DFT results

B2GP-PLYP-D3(BJ)//ωB97X-D3(BJ) predicts that the gas-phase ion-pair formation e⁻ + GeMe2(NMe2) → GeMe2⁻ + NMe2⁺ (rearranged) + e⁻ (remark: not checked against measurements) has an E<sub>th</sub> (thermochemical, 0 K) of 7.33 eV.
ωB97M-V/SMD//B3LYP-D4 predicts that the first intermediate in the aqueous cleavage of the Si-N bond of Si(NHSiH3)2(OH)-NHSiH3 (a cluster model of silicon nitride) by F⁻ with NH4⁺ (3 further explicit waters, etchant at 1 mol/L, its parts already together, associative path; at this point: adduct) has a Si-N Wiberg bond order (bond to the leaving group) of 0.69, an IAO partial charge of the central Si of 1.75 e, an IAO atomic charge on the departing N atom of -1.16 e and a Wiberg bond index (WBI) for the new Si-F bond of 0.39.
r2SCAN on HSE06 geometries gives the Ge<sub>Zr</sub>–Sr<sub>Zr</sub> pair in baddeleyite (ZrO<sub>2</sub>) (charge -1, spin 1/2, about C1 symmetry, nucleus: Sr with 7 O at 2.29 to 2.57 Å, part of the defect, 4.45 Å from the atom with the most spin) (remark: this charge is never the stable one; the isotropic part lacks core polarization) an isotropic hyperfine interaction constant A<sub>iso</sub> for ⁸⁷Sr of -10.9 MHz and a ⁸⁷Sr anisotropic hyperfine coupling b (A∥ = a + 2b) of -2.23 MHz.
rev-vdW-DF2//r2SCAN+rVV10 gives the reaction Y(CH3)* + F* + CH4(g) → Y(CH3)2* + HF(g) at the added Y atom (originally bonded to 6 F) on YF<sub>3</sub>(010) with a single YF<sub>3</sub> unit added (cell area 1.66 nm²) (remark: not checked against measurements) a ligand-uptake reaction energy of 2.98 eV.